Task: estimate the r2SCAN+D4 result for ikunolite (Bi4S3) in R-3m.
Answer: net moment 0.00 μB/atom

Task: estimate the r2SCAN+rVV10 result for Rb2Li2GeO4 in P-1.
Answer: net moment 0.00 μB/atom